First-principles data

Formula; Space group; System; Method; Workfunction [eV]
TiTaMo3; Fmm2; (010) surface, 9.1 Å film; r2SCAN+SOC; 4.66
GdPdTl(10-10) surface; P-62m; 20.0 Å thin film; HISS; 3.41
Zr3Fe2Cu(101) surface; P4/mmm; 8.9 Å thin film; HSE06; 3.49
ScCuB(100) surface; Cmcm; 5.1 Å thin film; PBEsol; 4.14